First-principles data

hydroxylated monoclinic ZrO2(-111), with 4.5 bridging OH per nm², C atom (bonded to 3 H and N; one of 6 alike) of intact adsorbed ZrCp(NMe2)3, coverage 0.75 per nm² by PBEsol ΔSCF on r²SCAN+rVV10 geometries (remark: its lab check passed, but had no case like this; partly dissociated, with a bond stretched by over 18%; a bond of the surface opens) → E_B(C 1s) (adsorbate-free surface E_vac = 0, calibrated to one experimental line) 289.63 eV
bare NiSi (010) substrate (Pnma axes, b < a, c), C atom (bonded to 3 H and N; one of 4 alike) of intact adsorbed W(NtBu)2(NMe2)2, surface coverage 0.44 nm⁻² by RPBE ΔSCF on r²SCAN+rVV10 geometries (remark: its lab check passed, but had no case like this; the thin slab distorts; the surface is metastable, as it has a lower form; partly dissociated, with a bond stretched by over 18%) → C 1s BE (vs. E_F, one-point calibration to experiment) 285.47 eV
bare Ge(100) p(2×2) surface with tilted dimers, C atom (bonded to 2 H, C and S) of intact adsorbed BuSH, surface coverage 0.78 nm⁻² by r²SCAN ΔSCF on r²SCAN+rVV10 geometries (remark: its lab check passed, but had no case like this; less sure, as electrons probably drifted into a level that the hole pulls down) → E_B(C 1s) (adsorbate-free surface E_vac = 0, calibrated to one experimental line) 290.37 eV
hydroxylated α-Al2O3(0001), with 15.3 bridging OH per nm², C atom (in C4H10O2Sb; bonded to 3 H and C; one of 2 alike) of the adsorbed product of the step O-H* + Sb(OEt)3 → O-Sb(OEt)2* + EtOH, coverage 0.73 per nm² by HSE06 ΔSCF on r²SCAN+rVV10 geometries (remark: its lab check passed, but had no case like this; the product may have lower forms; less sure, as electrons probably drifted into a level that the hole pulls down) → E_B(C 1s) (adsorbate-free surface E_vac = 0, calibrated to one experimental line) 289.27 eV
Si(100)-(2×1), with one F on each dimer atom, C atom (bonded to H, 2 C and O) of intact adsorbed AlMe2(OiPr), coverage 0.85 per nm² by r²SCAN ΔSCF on r²SCAN+rVV10 geometries (remark: its lab check passed, but had no case like this; at best metastable, as a reacted form is lower; less sure, as electrons probably drifted into a level that the hole pulls down) → E_B(C 1s) (adsorbate-free surface E_vac = 0, calibrated to one experimental line) 292.86 eV
monoclinic HfO2(-111) hydroxylated to 2.3 bridged and 2.3 terminal OH groups/nm², C atom (in C7H11NZr; bonded to 3 H and N; one of 2 alike) of the adsorbed product of the step O-H* + O-Zr(C5H5)(NMe2)2* → (O)2Zr(C5H5)(NMe2)* + HNMe2 (earlier: ZrCp(NMe2)3 binds at O-H and loses NMe2 as HNMe2), surface coverage 0.76 nm⁻² by PBEsol ΔSCF on r²SCAN+rVV10 geometries (remark: its lab check passed, but had no case like this; the product may have lower forms) → E_B(C 1s) (adsorbate-free surface E_vac = 0, calibrated to one experimental line) 290.29 eV
bare TiN(100), C atom (in CH3; bonded to 3 H, and to Ti of the surface; one of 2 alike) of the adsorbed product of the step InMe2* → InMe* + Me* (earlier: InMe3 dissociates at its bond to Me), coverage 0.86 per nm² by RPBE ΔSCF on r²SCAN+rVV10 geometries (remark: its lab check passed, but had no case like this; the program warned about the relaxation's electronic state; the product may have lower forms) → C 1s BE (vs. E_F, one-point calibration to experiment) 283.10 eV
(0001)-oriented AlN with three-quarters of a monolayer of fluorine atoms, referenced to the topmost aluminum layer, C atom (bonded to N and Al of the surface) of reacted CF2 (split into C (on Al and N) and 2 × F (on Al)), surface coverage 1.00 nm⁻² by r²SCAN ΔSCF on r²SCAN+rVV10 geometries (remark: its lab check passed, but had no case like this; the slab has an unscreened polarization field; the slab's own field lowers the top's lines by roughly 0.55 eV against the substrate's; other products may be lower; less sure, as electrons probably drifted into a level that the hole pulls down) → E_B(C 1s) (adsorbate-free surface E_vac = 0, calibrated to one experimental line) 292.86 eV
hydrogen-free diamond(100) (2×1) symmetric-dimer surface, C atom (bonded to 3 H and C) of intact adsorbed acetic acid, surface coverage 0.99 nm⁻² by HSE06 ΔSCF on r²SCAN+rVV10 geometries (remark: a lower magnetic state wasn't used; at best metastable, as a reacted form is lower) → E_B(C 1s) (adsorbate-free surface E_vac = 0, calibrated to one experimental line) 289.74 eV, C 1s core-level shift with respect to the substrate line -1.26 eV
hydroxylated wurtzite ZnO(10-10) with 3.0 on-top OH, 3.0 μ-OH and 3.0 H2O per square nanometre, C atom (in C4H10AlO; bonded to 3 H and Al) of the adsorbed product of the step O-H* + AlMe2(OiPr) → O-AlMe(OiPr)* + CH4, surface coverage 0.75 nm⁻² by r²SCAN ΔSCF on r²SCAN+rVV10 geometries (remark: its lab check passed, but had no case like this; the product may have lower forms) → E_B(C 1s) (adsorbate-free surface E_vac = 0, calibrated to one experimental line) 288.27 eV
α-cristobalite SiO2(101) surface with 4.9 single silanol groups per nm², C atom (bonded to 3 H and C; one of 10 alike) of intact adsorbed Sr(C5Me5)2, surface coverage 0.61 nm⁻² by HSE06 ΔSCF on r²SCAN+rVV10 geometries (remark: its lab check passed, but had no case like this; at best metastable, as a reacted form is lower) → E_B(C 1s) (adsorbate-free surface E_vac = 0, calibrated to one experimental line) 289.13 eV
bare (0001)-oriented β-Si3N4 surface, C atom (bonded to 4 F) of intact adsorbed CF4, surface coverage 0.67 nm⁻² by r²SCAN ΔSCF on r²SCAN+rVV10 geometries (remark: its lab check passed, but had no case like this; the surface is metastable, as it has a lower form; at best metastable, as a reacted form is lower; less sure, as electrons probably drifted into a level that the hole pulls down; functionals disagree widely) → E_B(C 1s) (adsorbate-free surface E_vac = 0, calibrated to one experimental line) 301.20 eV